PBEsol gives an indium atom occupying a germanium lattice site (9-fold site) in LaNi$_{6}$Ge$_{4}$ [P-6m2, hexagonal] (1 in 12) a substitutional energy of 1.24 eV.
r²SCAN+rVV10 predicts that a molybdenum atom occupying a manganese lattice site in beta-Mn$_{3}$Al$_{9}$Si (1 in 6) has a substitutional energy of 0.40 eV.
BEEF-vdW predicts that Ba substituting for La in LaIr3Pt2 [P6/mmm] (1 in 6) (remark: doubtful: it includes the strain energy of another functional's geometry) has a substitutional energy of 2.12 eV.
PET-OMAD-S (machine-learned potential) gives a tungsten atom occupying a niobium lattice site (site 3 of 5) in Nb$_{2}$AsP [C2, monoclinic] (1 in 16) a substitutional energy of 1.25 eV.
HSE06 predicts that Zr substituting for Hf (next to 4 C and 2 N) in Hf2NbCN2 [I4mm] (1 in 10) (remark: doubtful: it includes the strain energy of another functional's geometry) has a substitutional energy of -0.01 eV.
PET-OMat-S (machine-learned potential) gives Pt substituting for Fe in Cr6MnFe [P4/mmm] (1 in 4) a substitutional energy of 0.13 eV.
PBEsol gives a tantalum atom occupying a hafnium lattice site in Hf$_{2}$GaN [R-3m, rhombohedral] (1 in 14) a substitutional energy of 1.05 eV.
HSE06 predicts that a lutetium atom occupying a uranium lattice site in USi$_{3}$ [Pm-3m, cubic] (1 in 8) has a substitutional energy of 0.64 eV.
r2SCAN predicts that Ca substituting for La in MgLa2GeO6 [R-3] (1 in 8) has a substitutional energy of 4.00 eV.
PBEsol predicts that a lead atom occupying a lithium lattice site (site 2 of 2) in Li$_{2}$CaHfF$_{8}$ [I-4, tetragonal] (1 in 4) has a substitutional energy of 5.61 eV.
PBEsol gives a palladium atom occupying a silver lattice site in NiAgCu$_{2}$In$_{2}$ [P3m1, trigonal] (1 in 6) a substitutional energy of -0.75 eV.
PET-OMat-S (machine-learned potential) gives a titanium atom occupying a scandium lattice site (next to 2 C and 1 N) in Sc$_{4}$CNSe$_{2}$ [P2/m, monoclinic] (1 in 16) a substitutional energy of 0.69 eV.
PBEsol gives an aluminum atom occupying a cobalt lattice site in HfCoSi [Pnma, orthorhombic] (1 in 8) a substitutional energy of 1.00 eV.
r2SCAN predicts that an oxygen atom occupying a nitrogen lattice site (site 1 of 3) in Ga$_{3}$AlN$_{3}$P [Pm, monoclinic] (1 in 12) has a substitutional energy of -0.95 eV.
r²SCAN+D3(BJ)-ATM gives a tantalum atom occupying a silver lattice site in tetragonal AgInS$_{2}$ (1 in 10) (remark: doubtful: it includes the strain energy of another functional's geometry) a substitutional energy of 2.36 eV.
MACE-MPA-0 (machine-learned potential) gives Na substituting for Ca in CaAgCu4 [F-43m] (1 in 4) a substitutional energy of 1.17 eV.
PET-OMat-S (machine-learned potential) gives a zinc atom occupying an aluminum lattice site in IrCuAl$_{2}$ [Fm-3m, cubic] (1 in 16) a substitutional energy of 0.71 eV.
PET-OMat-S (machine-learned potential) predicts that a gold atom occupying a vanadium lattice site (12-fold site) in V$_{3}$B$_{2}$ [P4/mbm, tetragonal] (1 in 18) has a substitutional energy of 1.94 eV.
MS-PBEl gives a platinum atom occupying an iridium lattice site in TaIrNiZn [I-4m2, tetragonal] (1 in 8) (remark: doubtful: it includes the strain energy of another functional's geometry) a substitutional energy of 0.07 eV.
PBEsol predicts that a tin atom occupying a bismuth lattice site in MgCu$_{4}$Bi [F-43m, cubic] (1 in 4) (remark: doubtful) has a substitutional energy of -0.71 eV.
SevenNet-l3i5 (machine-learned potential) gives a strontium atom occupying a calcium lattice site (site 3 of 3) in Ca$_{3}$Gd$_{4}$O$_{9}$ [R3, rhombohedral] (1 in 6) a substitutional energy of 0.23 eV.
r2SCAN predicts that an ytterbium atom occupying a lutetium lattice site in zircon-type LuVO$_{4}$ (1 in 6) (remark: doubtful) has a substitutional energy of 1.35 eV.
r2SCAN predicts that a nitrogen atom occupying a sulfur lattice site (next to 1 Co and 3 Ni) in FeCoNi$_{4}$S$_{8}$ [I-4m2, tetragonal] (1 in 16) has a substitutional energy of 2.49 eV.
PBEsol predicts that a rhodium atom occupying a cadmium lattice site in cinnabar-phase CdTe (1 in 12) has a substitutional energy of 1.17 eV.
r²SCAN+rVV10 gives Rh substituting for Co (site 2 of 2) in CaCo2P2 [P3221] (1 in 12) a substitutional energy of -0.47 eV.
HSE06 gives S substituting for Se in Mg2SeTe [R3m] (1 in 16) a substitutional energy of -0.09 eV.
r2SCAN gives Cd substituting for Si in 3C-SiC [F-43m] (1 in 27) a substitutional energy of 5.99 eV.
PET-OMat-S (machine-learned potential) gives an indium atom occupying a platinum lattice site (site 2 of 2) in SnPt$_{4}$S$_{10}$ [P-1, triclinic] (1 in 8) (remark: doubtful: it includes the strain energy of another functional's geometry) a substitutional energy of 0.52 eV.
SevenNet-0 (machine-learned potential) predicts that an antimony atom occupying a germanium lattice site (site 2 of 2) in Y$_{8}$Ge$_{5}$S [I-4, tetragonal] (1 in 10) has a substitutional energy of -0.44 eV.
r²SCAN+D3(BJ) predicts that a selenium atom occupying a sulfur lattice site (site 2 of 3) in Ta$_{2}$PdS$_{6}$ [C2/m, monoclinic] (1 in 18) has a substitutional energy of 0.44 eV.
OFR2 predicts that a niobium atom occupying a tantalum lattice site (8-fold site) in TaMo [I4/mmm, tetragonal] (1 in 16) (remark: doubtful: it includes the strain energy of another functional's geometry) has a substitutional energy of 0.08 eV.
r2SCAN predicts that As substituting for Sb (site 1 of 2) in Sc8BiSb5 [I-4] (1 in 10) has a substitutional energy of -0.62 eV.